Calculated properties

Crystal	System	Functional	Remark	Segregation energy from a substitutional site in bulk Ir (negative if bound) [eV]
Si at the fcc Ir Σ7 (321)[1̄11] symmetric tilt GB	solute replacing Ir at 0.5 Å from the GB plane, coverage of 1 atom per 0.83 nm²	r2SCAN meta-GGA	this method missed its lab check	-0.91